First-principles data

the aqueous cleavage of the Si-N bond of Si(OSi(OH)3)(OH)2-NHSiH3 (a cluster model of nitride with silica on it) by F⁻, 3 further explicit waters, etchant at 1 mol/L, associative path by ωB97M-V/SMD//B3LYP-D4 (remark: this method missed its lab check) -> relative Gibbs energy of the post-reaction complex (25 °C, separated reactants as zero) -14.2 kJ mol⁻¹
silicon nitride wet-etch step in which H2O cleaves the Si-N bond of the model cluster Si(NHSiH₃)F₂-NHSiH₃ in aqueous solution, extra explicit H2O: 3, medium: pure water, mechanism: associative by r2SCAN-D4/SMD//B3LYP-D4 (remark: this method missed its lab check) -> relative Gibbs energy of the post-reaction complex (25 °C, separated reactants as zero) -31.1 kJ mol⁻¹
HF₂⁻-induced Si–Si cleavage of SiH(OH)₂-SiH₃ in water (cluster model for Si), 3 additional explicit water molecules, 1 M etchant, associative mechanism by DLPNO-CCSD(T)/CBS//B3LYP-D4 plus ωB97M-V/SMD solvation (remark: this method missed its lab check) -> relative Gibbs energy of the post-reaction complex (25 °C, separated reactants as zero) -109.2 kJ mol⁻¹
Si-O bond breaking by H2O, with assistance from H₃PO₄, in the water-solvated SiF₃-OSiH₃ cluster model of SiO₂, 3 additional explicit water molecules, 1 M etchant, associative mechanism by ωB97M-V/SMD//B3LYP-D4 (remark: this method missed its lab check) -> relative Gibbs energy of the post-reaction complex (25 °C, separated reactants as zero) 31.1 kJ mol⁻¹
Ge-Si oxidation reaction of Ge(SiH₃)(OH)₂-SiH₃ (a molecular model of SiGe) with aqueous peroxyacetic acid, microsolvated by 3 additional H2O, c(etchant) = 1 mol/L, oxidation in multiple steps by r2SCAN-D4/SMD//B3LYP-D4 (remark: this method missed its lab check) -> relative Gibbs energy of the post-reaction complex (25 °C, separated reactants as zero) -434.9 kJ mol⁻¹
aqueous-phase rupture of the Si–O linkage in Si(OSiH₃)₂F-OSiH₃, a cluster mimicking SiO₂, by a pair of HF molecules, 3 extra explicit H2O, [preassociated etchant] = 1 M, associative mechanism by ωB97M-V/C-PCM//B3LYP-D4 (remark: this method missed its lab check) -> relative Gibbs energy of the post-reaction complex (25 °C, separated reactants as zero) 36.1 kJ mol⁻¹
aqueous etch step in which H₃PO₄ breaks the Si-O bond of the Ti-silicate cluster Si(OH)₃-OTi(OH)₃, 3 additional explicit water molecules, 1 M etchant, associative mechanism by PBE0-D3(BJ)/SMD//B3LYP-D4 (remark: this method missed its lab check; includes the metal's uptake of water; the metal may hold too few waters; forms with a further bridge, which can be much lower, were left out) -> relative Gibbs energy of the post-reaction complex (25 °C, separated reactants as zero) 12.6 kJ mol⁻¹
the aqueous oxidation of the Ge-Si bond of GeH(SiH3)(OH)-SiH3 (a cluster model of SiGe) by H2O2, 3 further explicit waters, etchant at 1 mol/L, multistep oxidation by PBE0-D3(BJ)/SMD//B3LYP-D4 (remark: this method missed its lab check) -> relative Gibbs energy of the post-reaction complex (25 °C, separated reactants as zero) -412.6 kJ mol⁻¹
NH₃-facilitated splitting of the Si–N linkage of SiF₃-NHSiH₃ (a molecular model of silicon nitride) by water in aqueous media, 3 additional explicit water molecules, 1 M etchant, associative mechanism by ωB97M-V/C-PCM//B3LYP-D4 (remark: this method missed its lab check) -> relative Gibbs energy of the post-reaction complex (25 °C, separated reactants as zero) -61.1 kJ mol⁻¹
rupture of the Si–N linkage of Si(OH)₃-N(SiH₃)₂, a molecular model of silicon nitride, by F⁻ together with NH₄⁺ in aqueous medium, 3 extra explicit H2O, [preassociated etchant] = 1 M, associative mechanism by LC-ωPBE-D3(BJ)/SMD//B3LYP-D4 (remark: this method missed its lab check) -> relative Gibbs energy of the post-reaction complex (25 °C, separated reactants as zero) 7.1 kJ mol⁻¹
Si-O bond-breaking step in the acid hydrolysis of borosilicate glass by aqueous H₃O⁺ (cluster model SiF₃-OB(OH)₂), 3 additional explicit water molecules, 1 M etchant, associative mechanism by LC-ωPBE-D3(BJ)/SMD//B3LYP-D4 (remark: this method missed its lab check; probably too high, as the hydronium must stay beside the bond) -> relative Gibbs energy of the post-reaction complex (25 °C, separated reactants as zero) 42.5 kJ mol⁻¹
wet-etch step in which aqueous NH₂OH, reacting through its O, breaks the Si-O bond of SiF₃-OSi(OH)₃ (cluster model for SiO₂), 3 additional explicit water molecules, 1 M etchant, associative mechanism by r2SCAN-D4/SMD//B3LYP-D4 (remark: this method missed its lab check) -> relative Gibbs energy of the post-reaction complex (25 °C, separated reactants as zero) -18.7 kJ mol⁻¹
aqueous-phase rupture of the Si–Ge linkage in Si(GeH₃)(OH)₂-GeH₃, a cluster mimicking SiGe, by OH⁻ in the presence of N(CH₃)₄⁺, 3 extra explicit H2O, [preassociated etchant] = 1 M, associative mechanism by PBE0-D3(BJ)/SMD//B3LYP-D4 (remark: this method missed its lab check) -> relative Gibbs energy of the post-reaction complex (25 °C, separated reactants as zero) -103.2 kJ mol⁻¹
splitting of the germanium model compound GeH₂(OH)-GeH₃ at the Ge-Ge bond by the OH⁻ anion in water, 3 additional explicit water molecules, 1 M etchant, associative mechanism by r2SCAN-D4/SMD//B3LYP-D4 (remark: this method missed its lab check) -> relative Gibbs energy of the post-reaction complex (25 °C, separated reactants as zero) 11.4 kJ mol⁻¹
OH⁻ attack on a SiH₃-SnH₃ cluster representing SiGeSn with Si–Sn bond rupture in aqueous medium, 3 additional explicit water molecules, 1 M etchant, associative mechanism by r2SCAN-D4/SMD//B3LYP-D4 (remark: this method missed its lab check; a structure keeps a stray imaginary mode) -> relative Gibbs energy of the post-reaction complex (25 °C, separated reactants as zero) -55.0 kJ mol⁻¹
breaking of the W-O bond in a cluster model of WO₃, WO₂(OH)-OWO₂OH, on reaction with F⁻ in the aqueous phase, 1 M etchant, 3 more waters treated explicitly, bond from the metal to the incoming group forms first by LC-ωPBE-D3(BJ)/SMD//B3LYP-D4 (remark: this method missed its lab check; includes the metal's uptake of water; the metal may hold too few waters; forms with a further bridge, which can be much lower, were left out) -> relative Gibbs energy of the post-reaction complex (25 °C, separated reactants as zero) -36.2 kJ mol⁻¹
H₃PO₄-promoted hydrolytic cleavage of the Si(OH)₂-NH bond (Si–N) in cyclic Si(OH)₂NH(SiH₂NH)₃ (a cluster model for silicon nitride) in water, 3 additional explicit water molecules, 1 M etchant, associative mechanism by PBE0-D3(BJ)/SMD//B3LYP-D4 (remark: this method missed its lab check) -> relative Gibbs energy of the post-reaction complex (25 °C, separated reactants as zero) -24.4 kJ mol⁻¹
acid-hydrolytic rupture of the Si–N linkage of Si(NH₂)₂(OH)-NHSiH₃ (a molecular model of silicon nitride) by H₃O⁺ in aqueous media, no further explicit waters, etchant at 1 mol/L, associative path by ωB97M-V/SMD//B3LYP-D4 (remark: this method missed its lab check; with so few waters the separated reactants lie too high, so the etchant seems too reactive) -> relative Gibbs energy of the post-reaction complex (25 °C, separated reactants as zero) -109.5 kJ mol⁻¹
the aqueous cleavage of the Si-N bond of SiF3-N(SiH3)2 (a cluster model of silicon nitride) by H3PO4 with H3O⁺, 3 further explicit waters, etchant at 1 mol/L, its parts already together, associative path by LC-ωPBE-D3(BJ)/SMD//B3LYP-D4 (remark: this method missed its lab check) -> relative Gibbs energy of the post-reaction complex (25 °C, separated reactants as zero) -11.4 kJ mol⁻¹
H₃PO₄ attack on a SiF₃-OSiH₃ cluster representing SiO₂ with Si–O bond rupture in aqueous medium, 3 additional explicit water molecules, 1 M etchant, associative mechanism by r2SCAN-D4/SMD//B3LYP-D4 (remark: this method missed its lab check) -> relative Gibbs energy of the post-reaction complex (25 °C, separated reactants as zero) 21.6 kJ mol⁻¹
Si–Si bond rupture in aqueous medium with HF as the etching species (silicon represented by the cluster SiH₂(OH)–SiH₂OH), 3 additional explicit water molecules, 1 M etchant, associative mechanism by r2SCAN-D4/SMD//B3LYP-D4 (remark: this method missed its lab check) -> relative Gibbs energy of the post-reaction complex (25 °C, separated reactants as zero) -112.3 kJ mol⁻¹
aqueous-phase oxidation of Ge(GeH₃)(SiH₃)(OH)-SiH₃ (a cluster representing SiGe) at the Ge-Si bond by the HO₂⁻ ion, microsolvated by 3 additional H2O, c(etchant) = 1 mol/L, oxidation in multiple steps by LC-ωPBE-D3(BJ)/SMD//B3LYP-D4 (remark: this method missed its lab check) -> relative Gibbs energy of the post-reaction complex (25 °C, separated reactants as zero) -437.1 kJ mol⁻¹
combined attack of HF and H₃O⁺ on a ZrF₃-OZr(OH)₃ cluster representing ZrO₂ with Zr–O bond rupture in aqueous medium, 1 M pre-complexed etchant, +3 explicit H2O, new metal-ligand bond forms first by PBE0-D3(BJ)/SMD//B3LYP-D4 (remark: this method missed its lab check; includes the metal's uptake of water; the metal may hold too few waters; forms with a further bridge, which can be much lower, were left out) -> relative Gibbs energy of the post-reaction complex (25 °C, separated reactants as zero) -134.0 kJ mol⁻¹
aqueous cleavage of the Si-O bond of Si(OH)2-O in the ring Si(OH)2O(SiH2O)3 (a cluster model of SiO2) by HF, 3 additional explicit water molecules, 1 M etchant, associative mechanism by r2SCAN-D4/SMD//B3LYP-D4 (remark: this method missed its lab check) -> relative Gibbs energy of the post-reaction complex (25 °C, separated reactants as zero) 6.5 kJ mol⁻¹
silicon nitride wet-etch step in which H2O cleaves the Si-N bond of the model cluster Si(NHSiH₃)(NH₂)₂-NHSiH₃ in aqueous solution, extra explicit H2O: 3, medium: pure water, mechanism: associative by PBE0-D3(BJ)/SMD//B3LYP-D4 (remark: this method missed its lab check) -> relative Gibbs energy of the post-reaction complex (25 °C, separated reactants as zero) -33.2 kJ mol⁻¹
H₃PO₄ attack on a TaO(OH)₂-OTaO(OH)₂ cluster representing Ta₂O₅ with Ta–O bond rupture in aqueous medium, 1 M etchant, 3 more waters treated explicitly, bond from the metal to the incoming group forms first by ωB97M-V/SMD//B3LYP-D4 (remark: this method missed its lab check; includes the metal's uptake of water; the metal may hold too few waters; forms with a further bridge, which can be much lower, were left out) -> relative Gibbs energy of the post-reaction complex (25 °C, separated reactants as zero) -73.4 kJ mol⁻¹
rupture of the Si–Si bond in Si(OH)₃-SiH₃ (a cluster representing silicon) by hydrolysis in aqueous medium with NH₃ as promoter, 3 additional explicit water molecules, 1 M etchant, associative mechanism by ωB97M-V/SMD//B3LYP-D4 (remark: this method missed its lab check) -> relative Gibbs energy of the post-reaction complex (25 °C, separated reactants as zero) -93.0 kJ mol⁻¹
the aqueous cleavage of the Si-Si bond of SiH2(OH)-SiH(SiH3)2 (a cluster model of silicon) by HF, 3 further explicit waters, etchant at 1 mol/L, associative path by PBE0-D3(BJ)/SMD//B3LYP-D4 (remark: this method missed its lab check) -> relative Gibbs energy of the post-reaction complex (25 °C, separated reactants as zero) -67.1 kJ mol⁻¹
the aqueous cleavage of the Si-O bond of SiF3-OSi(CH3)3 (a cluster model of a silylated oxide or low-k film) by OH⁻, 3 further explicit waters, etchant at 1 mol/L, associative path by ωB97M-V/C-PCM//B3LYP-D4 (remark: this method missed its lab check) -> relative Gibbs energy of the post-reaction complex (25 °C, separated reactants as zero) -57.9 kJ mol⁻¹
neutral Si–Ge bond hydrolysis in Si(GeH₃)₂(OH)–GeH₃ (SiGe cluster model) in water, extra explicit H2O: 3, medium: pure water, mechanism: associative by r2SCAN-D4/SMD//B3LYP-D4 (remark: this method missed its lab check) -> relative Gibbs energy of the post-reaction complex (25 °C, separated reactants as zero) -56.4 kJ mol⁻¹
NH₃-facilitated splitting of the Si–N linkage of Si(NHSiH₃)₂F-NHSiH₃ (a molecular model of silicon nitride) by water in aqueous media, 3 additional explicit water molecules, 1 M etchant, associative mechanism by ωB97M-V/SMD//B3LYP-D4 (remark: this method missed its lab check) -> relative Gibbs energy of the post-reaction complex (25 °C, separated reactants as zero) -4.1 kJ mol⁻¹
the aqueous cleavage of the Si-N bond of Si(NH2)2(OH)-NH2 (a cluster model of silicon nitride) by F⁻, 3 further explicit waters, etchant at 1 mol/L, associative path by LC-ωPBE-D3(BJ)/SMD//B3LYP-D4 (remark: this method missed its lab check) -> relative Gibbs energy of the post-reaction complex (25 °C, separated reactants as zero) 4.2 kJ mol⁻¹